{"compound": "monoclinic GaAl4P4Sb", "space_group": "Cm", "method": "DFT (r2SCAN)", "lattice constant a [Å]": 6.859, "lattice constant b [Å]": 3.960, "lattice constant c [Å]": 16.41}
{"compound": "tetragonal Nb2IrRh", "space_group": "P4/mmm", "system": "Rh_Ir^× center, 32-atom host supercell, chemical potentials taken from the elemental phases", "method": "PET-OMAD-S (machine-learned potential)", "defect formation energy [eV]": 0.21}
{"compound": "orthorhombic Ti6CrIr5", "space_group": "Cmmm", "method": "hybrid DFT (HSE06)", "energy of formation [eV/atom]": -0.86}
{"compound": "orthorhombic Sr2PtPd3Si4", "space_group": "C222", "system": "In_Pd center (4-fold site), on 1 of 9 sublattice sites", "method": "DFT (PBEsol)", "substitution energy [eV]": 1.44}
{"compound": "monoclinic Pb3SSeTe", "space_group": "C2/m", "system": "Cl_S center, on 1 of 6 sublattice sites", "method": "SevenNet-0 (machine-learned potential)", "substitution energy [eV]": -0.95}
{"compound": "MgCu2SiSTe3", "space_group": "Cm", "method": "HISS", "theoretical widest gap near the Fermi level [eV]": 2.176, "theoretical gap between filled and empty levels [eV]": 2.176}
{"compound": "rhombohedral Fe2Co2Ni", "space_group": "R3m", "method": "DFT (r2SCAN)", "energy of formation [eV/atom]": 0.02}
{"compound": "Sc3PdGa5", "space_group": "P-62m", "method": "PET-MAD-S 1.6 (machine-learned potential)", "shear modulus (Hill average) [GPa]": 59.93, "Young's modulus (Hill average) [GPa]": 148.4, "elastic constant C11 [GPa]": 159.1, "elastic constant C12 [GPa]": 49.21, "elastic constant C13 [GPa]": 65.39, "elastic constant C33 [GPa]": 174.4}
{"compound": "Ti3W2Zn", "space_group": "P4/mmm", "method": "DFT (r2SCAN)", "theoretical band gap [eV]": 0.00}
{"compound": "LiScF4", "space_group": "I41/a", "system": "(001) surface, 7.5 Å film", "method": "hybrid DFT (HSE06)", "electron affinity [eV]": 2.30}
{"compound": "tetragonal Cu2MoSe4", "space_group": "I-42m", "method": "rVV10", "volume [Å³/atom]": 23.9}
{"compound": "monoclinic La3AgO6", "space_group": "P2/m", "system": "Ra_La center (6-fold site), on 1 of 12 sublattice sites", "method": "DFT (PBEsol)", "remark": "doubtful: the moment doesn't fit the electron count, so bands are partly filled on this k-mesh", "net spin moment of the cell [μB]": 0.807, "largest spin moment on one atom [μB]": 0.084}
{"compound": "V4Ni3", "space_group": "P6/mmm", "method": "DFT (r2SCAN)", "lattice constant a [Å]": 4.635, "lattice constant c [Å]": 4.480, "density [g/cm³]": 7.566, "mean distance to the nearest neighbour [Å]": 2.341, "mean distance from Ni to its 12 nearest neighbours [Å]": 2.510}
{"compound": "tetragonal RuPt5Pd4", "space_group": "P4/mmm", "system": "(1 1 0) facet, 7.7 Å thick", "method": "hybrid DFT (HSE06)", "remark": "doubtful", "density of states within about 0.2 eV of the Fermi level [states/eV per atom]": 0.922}
{"compound": "tetragonal VIr2Co", "space_group": "P4/mmm", "system": "Nb_V center, on 1 of 8 sublattice sites", "method": "hybrid DFT (HSE06)", "density of states within about 0.4 eV of the Fermi level [states/eV per atom]": 0.363}
{"compound": "monoclinic NaYCoWO6", "space_group": "P2_1", "system": "Y_W^× center, cell size N_atoms = 40", "method": "r2SCAN+rVV10", "theoretical widest gap near the Fermi level [eV]": 0.559, "theoretical gap between filled and empty levels [eV]": 0.322}
{"compound": "TaFeRhZn", "space_group": "F-43m", "system": "(110) surface, 8.5 Å film", "method": "PBEsol+DMFT", "largest lasting moment of a d shell in the paramagnet [μB]": 1.383, "largest instantaneous moment of a d shell [μB]": 2.144, "mass enhancement of the quasiparticles": 2.008}
{"compound": "tetragonal TaCoNi2", "space_group": "I-4m2", "system": "(1 0 0) facet, 5.4 Å thick", "method": "DFT (r2SCAN)", "surface energy [J/m2]": 3.08}
{"compound": "tetragonal Sc4BiSb2", "space_group": "I-42d", "system": "H_i^× center, 28-atom host supercell, chemical potentials taken from the elemental phases", "method": "DFT (r2SCAN)", "defect formation energy [eV]": -0.24}
{"compound": "In3Al5P8", "space_group": "R3m", "system": "neutral P vacancy (site 3 of 8), 48-atom cell, from the pure elements", "method": "DFT (PBEsol)", "defect formation energy [eV]": 2.40}
{"compound": "MgZn2N2", "space_group": "P-3m1", "system": "(10-11) surface, 7.7 Å film", "method": "DFT (PBEsol)", "ionization energy [eV]": 4.07}
{"compound": "hexagonal ZrPdSi", "space_group": "P-62m", "system": "(10-10) facet, 17.1 Å thick", "method": "PET-OMat-S (machine-learned potential)", "surface energy [J/m2]": 2.04}
{"compound": "trigonal Sr3Mn2FeO9", "space_group": "P3m1", "system": "Rb_Sr center (site 2 of 3), on 1 of 9 sublattice sites", "method": "optB88-vdW", "remark": "doubtful: it includes the strain energy of another functional's geometry", "substitution energy [eV]": 4.73}
{"compound": "orthorhombic rubidium hydrosulfide (RbHS)", "space_group": "Cmcm", "method": "hybrid DFT (HSE06)", "theoretical smallest direct gap [eV]": 4.146}
{"compound": "orthorhombic WRuCu2Al6", "space_group": "Amm2", "system": "W_Cu^× center (14-fold site), cell size N_atoms = 30", "method": "DFT (r2SCAN)", "mean outward shift of the defect site's first shell of neighbours [Å]": 0.034, "largest shift of a host atom [Å]": 0.407}
{"compound": "1T-hafnium disulfide", "space_group": "P-3m1", "system": "Ir_Hf center, on 1 of 9 sublattice sites", "method": "PBEsol+SOC", "remark": "doubtful: the moment doesn't fit the electron count, so bands are partly filled on this k-mesh", "net spin moment of the cell [μB]": 0.565, "largest spin moment on one atom [μB]": 0.177, "largest orbital moment on one atom, in size [μB]": 0.167}
{"compound": "hexagonal NbWIr6", "space_group": "P-6m2", "system": "Ti_W center, on 1 of 6 sublattice sites", "method": "r2SCAN+rVV10", "density of states within about 0.4 eV of the Fermi level [states/eV per atom]": 0.413}
{"compound": "B20 nickel monosilicide", "space_group": "P2_13", "system": "Hf_Ni center, on 1 of 16 sublattice sites", "method": "PET-OMat-S (machine-learned potential)", "substitution energy [eV]": 0.62}
{"compound": "monoclinic calcium metavanadate (CaV2O6)", "space_group": "C2/m", "system": "Re_V center, dopant: Re, 25%", "method": "hybrid DFT (HSE06)", "remark": "doubtful: the run may have ended in a false, metastable or unconverged electronic or spin state", "theoretical gap between filled and empty levels [eV]": 0.000}
{"compound": "cubic Cr2Pt6B", "space_group": "Fm-3m", "system": "(1 1 1) facet, 4.6 Å thick", "method": "DFT (r2SCAN)", "work function [eV]": 5.41}
{"compound": "monoclinic Pd5Au", "space_group": "C2/m", "system": "V_Pd^× center (site 3 of 3), in the gold-rich limit, using a cell of 36 atoms", "method": "DFT (r2SCAN)", "defect formation energy [eV]": 1.09}
{"compound": "orthorhombic YGeBi", "space_group": "Cmcm", "system": "(0 0 1) facet, 8.3 Å thick", "method": "hybrid DFT (HSE06)", "remark": "doubtful: it includes the strain energy of another functional's geometry", "surface energy [J/m2]": 0.71}